Computed values

* hydrogen-terminated Si(001)-2×1 surface, in-plane strain −3.0% (positive = tensile), reaction SiCl2(g) + H* → SiHCl2* (insertion in a surface bond) at a surface Si atom, 2.22 nm² supercell: rev-vdW-DF2//r2SCAN+rVV10 (remark: not checked against measurements) ΔE‡ (from the adsorbed state) 0.58 eV, saddle-point energy relative to the separated reactants 0.12 eV, reverse reaction barrier 1.82 eV, maximum uphill energy along the reaction pathway, from any state to any later one 0.58 eV
* Sn-doped monoclinic ZrO2 (P21/c) with 37.5% of cation sites substituted, fully relaxed, single Zr20Sn12O64 SQS: HSE06 on r2SCAN+rVV10 geometries (remark: not checked against measurements; the monoclinic phase is strongly distorted) theoretical E_gap (counting any defect levels) 4.91 eV
* Rh in Fm-3m, interstitial N, most stable site, N next to 6 Rh, N taken from N2 gas: RPBE on rescaled r2SCAN geometries (remark: the same calculation in r2SCAN missed its lab check on heats of solution) energy of solution ΔE_sol (ZPE not included) 1.94 eV, ΔE_sol (with r2SCAN ZPE correction) 1.96 eV
* Sn–O bond cleavage in Sn(OH)3-OSn(OH)3 (a cluster model of SnO2) by F⁻ in aqueous solution, microsolvated by 2 extra waters, 1 mol/L etchant, metal binds the entering ligand first: PBE0-D3(BJ)/SMD//B3LYP-D4 (remark: this method missed its lab check; includes the metal's uptake of water; the metal may hold too few waters; forms with a further bridge, which can be much lower, were left out) G_rel of the reactant complex (RC) at 25 °C, with the infinitely separated reactants set to zero -53.8 kJ/mol, relative Gibbs energy of TS1 (Sn-F bond forming and H transfer, 25 °C, separated reactants taken as zero) -40.8 kJ/mol, free energy at 25 °C of the intermediate with the bond unbroken and a new non-aqua ligand on the metal centre, relative to the isolated reactants -92.3 kJ/mol, G_rel(TS2) at 25 °C (Sn–O bond rupture, isolated reactants = 0) -51.4 kJ/mol, Gibbs free energy of the product complex relative to the separated reactants at 25 °C -63.9 kJ/mol
* a free-standing (001) film of 5 cation layers cut from tetragonal (P42/nmc) Hf0.5Zr0.5O2, indexed on a 3.6 × 3.6 × 5.2 Å cell, Hf and Zr in alternate planes, bare: HSE06 on r2SCAN+rVV10 geometries (remark: not checked against measurements; the k-mesh can miss a band edge) EA (bulk band edge, mean of both faces) 2.98 eV
* HfO2 in the tetragonal P42/nmc structure with Cd replacing 3.12% of the cations, charge-balanced by vacancies on 1.56% of the O sites, fully relaxed, single Hf31CdO63 SQS: DFT-PBEsol (remark: not checked against measurements; the tetragonal cell is distorted, and is tetragonal only on average; the cell is held, and may deform if free; the atoms moved further after the cell was relaxed, which leaves some stress) orientationally averaged ε∞ 5.14
* a-InGaZnO4 cooled at a rate of 270 × 10¹² K/s, O atom (bonded to 1 In and 3 Ga; to 1 In and 2 Ga without the defect; 2.65 Å from the defect) at an O vacancy (charge 0; the missing O was bonded to 1 Ga and 2 Zn; nearest metals Ga at 1.5 Å, Zn at 1.7 Å, Zn at 1.9 Å, Ga at 2.7 Å and Ga at 2.7 Å): DFT-r2SCAN (remark: such values missed their lab check; a learned potential made the glass; includes a lasting rearrangement of the glass) oxygen-17 quadrupolar coupling C_Q 1.72 MHz, quadrupolar asymmetry parameter ηQ 0.65
* AlI adspecies on the Al termination of Al3Ti(110): optB88-vdW//rev-vdW-DF2 (remark: the same calculation in rev-vdW-DF2 missed its lab check on binding energies) adsorption free energy in the harmonic approximation at 200 °C and 10 Pa -0.89 eV, adsorption free energy in the harmonic approximation at 300 °C and 10 Pa -0.65 eV, adsorption free energy in the harmonic approximation at 400 °C and 10 Pa -0.41 eV
* reaction Co(iPr-amd)2* + H* → Co(iPr-amd)* + HiPr-amd* on Co(0001), HiPr-amd: N,N'-diisopropylacetamidine, iPr-amd: N,N'-diisopropylacetamidinate: optB88-vdW//rev-vdW-DF2 (remark: the same calculation in rev-vdW-DF2 missed its lab check; the saddle is only one stage's, and another may be higher; the barrier may be far too high, as the path may not begin at the reactant's lowest pose; DFT didn't follow the whole path) reaction barrier referenced to the separately adsorbed reactants 2.37 eV
* WSi2 in I4/mmm, C11b phase, tensile loading in the [100] direction at a fixed hydrostatic pressure of −2 GPa, remaining stresses relaxed, stress and strain measured from the hydrostatically loaded crystal: DFT-r2SCAN (remark: past the first instability in r2SCAN) effective elastic modulus of the slowest sound wave at tensile strain ε = 15% 27.0 GPa
* gaseous SeMe(SiMe3): PBE0-D3(BJ) interatomic distance between the central selenium atom and the carbon atom of the ligand 1.956 angstrom, interatomic distance between the central selenium atom and the silicon atom of the ligand 2.287 angstrom, IAO atomic charge at the Se centre -0.15 e, Bader charge of the central Se atom -0.57 e
* 5-layer stack of BN in Ab Ca Ab Ba Ac stacking, bottom-up stacking notation, uppercase anions: r2SCAN+rVV10 (remark: not checked against measurements) VBM relative to the vacuum level above (at 0.95 of the way from Γ to K) -5.894 eV, VBM weight on layer 1 from the bottom 14 %, VBM weight on layer 2 from the bottom 78 %, VBM weight on layer 3 from the bottom 7 %, VBM weight on layer 4 from the bottom 1 %, VBM weight on layer 5 from the bottom 0.00 %
* clean Ru(0001), C atom (bonded to 3 H and Si; C-Si 1.89 Å) of intact adsorbed SiHMe3, 0.99 nm⁻² coverage: PBEsol ΔSCF on r2SCAN+rVV10 geometries (remark: not checked against measurements; at best metastable, as a reacted form is lower) core-level C 1s binding-energy shift (relative to C bonded to 3 H and Si in gaseous SiHMe3, after adding the adsorbate-free surface's work function) -1.37 eV
* isolated slab with 2 metal-atom layers built from bulk P21/c ZrO2 in the (001) orientation, bare surfaces: r2SCAN+rVV10 (remark: not checked against measurements; it may have no barrier to the lower form; only metastable) cation sublattice layer spacing L1–L2 (L1 at the surface, both faces averaged) 2.629 angstrom
* gaseous Rh(EtCp)(C2H4)2, name: (ethylcyclopentadienyl)bis(ethylene)rhodium: PBE0-D3(BJ)//ωB97X-D3(BJ) (remark: not checked against measurements) VIE 7.12 eV, IE_ad 6.67 eV
* amorphous Al2O3 with 7.2 OH per nm², inhibitor layer of butanoic acid (bound by nPrCOOH + OH* → C4H7O2* + H2O), 1.11 nm² cell: HSE06-D3(BJ)//r2SCAN+rVV10 (remark: r2SCAN+rVV10 missed its lab check on layers' densities and losses; one patch of a glass that a learned potential made; the slab has a lower form) incremental reaction energy per molecule from 0 to 0.9 molecules per nm² -0.83 eV, incremental reaction energy per molecule from 0.9 to 1.8 molecules per nm² -0.91 eV, incremental reaction energy per molecule from 1.8 to 2.7 molecules per nm² -0.64 eV, incremental reaction energy per molecule from 2.7 to 3.6 molecules per nm² -0.40 eV, incremental reaction energy per molecule from 3.6 to 4.5 molecules per nm² -0.14 eV, incremental reaction energy per molecule from 4.5 to 5.4 molecules per nm² 0.62 eV
* CF3I adsorbed on hydroxylated α-cristobalite SiO2(101) with 4.9 single Si–OH groups per nm², molecular adsorption, coverage 0.61 nm⁻²: r2SCAN+rVV10 adsorbate net charge from Bader analysis 0.02 e, E_vac(after adsorption) − E_vac(before adsorption) -0.07 eV
* Sr-doped antipolar orthorhombic Pbca ZrO2 with 3.12% Sr on the cation sites and 1.56% charge-compensating O vacancies on the O sites, coherent with the (001) plane of the polar phase at +2% biaxial strain, in its own most stable orientation, one SQS supercell (Zr31SrO63): r2SCAN+rVV10 average Bader charge per Sr atom 1.61 e, average Bader charge per Zr atom 2.68 e, average Bader charge per O atom -1.35 e
* Ti:ZrO2 in the antipolar Pbca phase, 12.5 cation% Ti, fully relaxed, single Zr28Ti4O64 SQS: DFT (LDA) (remark: not checked against measurements) shortest lattice parameter of the pseudocubic cell 4.943 angstrom, middle pseudocubic lattice parameter 4.997 angstrom, longest pseudocubic axis 5.174 angstrom
* SiCl4 adsorbed on GaN(0001), with three Cl for every four top Ga atoms, coverage 0.95 per nm², intact: HSE06-D3//r2SCAN+rVV10 (remark: not checked against measurements; the slab has an unscreened polarization field; a bond of the surface opens) E_ads (negative for stable adsorption) -0.46 eV
* AlH2(Me-amd) adsorbed on Al-terminated θ-CuAl2(001), Me-amd: N,N'-dimethylacetamidinate: detailed balance with unit sticking on rev-vdW-DF2 (remark: this method missed its lab check on binding energies) log10 of the thermal desorption rate constant k_des in s⁻¹ at 200 °C -1.4, log10 of the thermal desorption rate constant k_des in s⁻¹ at 300 °C 2.6, log10 of the thermal desorption rate constant k_des in s⁻¹ at 400 °C 5.3
* organosilicate glass (SiCOH) with 25% of its bridges as Si-CH2-Si (Si32C16O48H32 model), one NH3 molecule: rev-vdW-DF2 on r2SCAN+rVV10 geometries (remark: not checked against measurements; the glass is a bond-switching model) solution energy E_sol at the lowest-energy site (gas-phase reference, negative = bound, median over 5 simulation cells) -0.46 eV
* single H substituting for one O in amorphous In–Ga oxide of composition In:Ga = 1:2, site-averaged value: DD-PBE0 (remark: a learned potential made the glass; not checked against measurements) reaction energy per H for filling the vacancy from H2 gas (negative = favorable), charge state 0 when empty and +1 when filled, Fermi level at the CBM 0.22 eV, reaction energy per H for filling the vacancy from H2 gas (negative = favorable), charge state +2 when empty and +1 when filled, Fermi level at the CBM -1.10 eV
* GaBr2 + H⁻ channel of DEA to gaseous GaHBr2: CCSD(T)//ωB97X-D3(BJ) (remark: not checked against measurements) thermodynamic threshold (T = 0 K) 2.50 eV
* the reaction cyclo[C(CF3)CHC(CF3)OSiHO]* → cyclo[C(CF3)CHC(CF3)OSiO]* + H* on Ir(211): rev-vdW-DF2 (remark: this method missed its lab check; the saddle is mainly another motion than the bond's breaking) intrinsic activation energy of the surface step, from the adsorbed reactant 0.36 eV
* amorphous InGaZnO_x (In/Ga/Zn molar ratio 2/2/1), O atom (bonded to 2 Ga and 1 Zn; 3.06 Å from the defect) at interstitial H (charge -1; as a hydroxyl; nearest metals Zn at 2.2 Å, In at 2.5 Å, In at 2.6 Å, Ga at 2.7 Å and Zn at 2.7 Å): DFT-r2SCAN (remark: not checked against measurements; a learned potential made the glass; metals trap two of the electrons, and in HSE06 such forms are almost never as stable as charge +1; includes a lasting rearrangement of the glass; without the cell's charged background, about 0.2 eV higher per unit of positive charge; with the core hole its sign may differ) initial-state chemical shift of the O 1s binding energy from its mean in the defect-free film -0.06 eV, defect-induced initial-state shift in the O 1s binding energy of the same atom 0.11 eV
* sixfold-coordinated site on ScF3(100), reaction Sc* + 3 F* + 2 Al(CH3)3(g) → Sc vacancy + ScF(CH3)2(g) + 2 AlF(CH3)2(g) at a top Sc atom (originally bonded to 6 F), 1.62 nm² supercell: ωB97M-V//r2SCAN+rVV10 (remark: r2SCAN+rVV10 missed its lab check on which materials etch; includes a rearrangement of the surface; the vacancy's form may be peculiar to r2SCAN+rVV10) overall energy of reaction per atom etched 5.58 eV
* clean Cu(111), HfI4 adsorbed on a full inhibitor layer of ethanol (bound by EtOH → C2H5O* + ½ H2; 4.7 per nm²), A = 1.48 nm², P = 10 Pa: transition-state theory on rev-vdW-DF2//r2SCAN+rVV10 (remark: not checked against measurements; with estimated vibrations) log10 of the fractional coverage of physisorbed or chemisorbed intact molecules in equilibrium with the gas at 250 °C, not counting reactions -10.9
* amorphous InGaZnO_x (In/Ga/Zn molar ratio 3/1/2), Zn atom (neighbours O at 1.92, 1.98 and 2.03 Å; H at 1.71 Å; nearest metal In at 2.88 Å; 1.71 Å from the defect) at an O vacancy holding one H (charge +1; as H on metal; the missing O was bonded to 2 In, 1 Ga and 1 Zn; nearest metals Zn at 2.0 Å, In at 2.1 Å, Ga at 2.3 Å, In at 2.5 Å and Zn at 3.2 Å): DFT-r2SCAN (remark: such values missed their lab check; a learned potential made the glass) ⁶⁷Zn quadrupole coupling constant (C_Q) -18.3 MHz, quadrupolar asymmetry parameter ηQ 0.52
* fluorine-on-oxygen substitutional defect in amorphous indium-gallium-zinc oxide (In:Ga:Zn molar ratio of 10:1:1), EF − E_CBM = 0, vs. ½F2 and ½O2: DFT-HSE06 (remark: a learned potential made the glass; not checked against measurements; the sites that gave a value needn't be typical; some sites trap no further electrons; some of its traps are shallow in r2SCAN, and may ionise in a larger cell) formation energy standard deviation among defect sites, charge -1 0.96 eV
* gaseous PdH, name: palladium monohydride: ωB97M-V//ωB97X-D3(BJ) cation energy change on optimisation from the neutral molecule's geometry -0.07 eV, negative-ion energy change on relaxing from the neutral's geometry 0.00 eV
* tetragonal (P42/nmc) ZrO2 with La on 12.5% of the cation sites and compensating vacancies on 3.12% of the O sites, clamped to the polar phase's (001) plane at 0% biaxial strain, in its own lowest orientation, one quasi-random Zr28La4O62 cell: r2SCAN+rVV10 (remark: the tetragonal cell is distorted, and is tetragonal only on average) mean BEC of La 4.25 e, mean BEC of Zr 5.39 e, mean BEC of O -2.71 e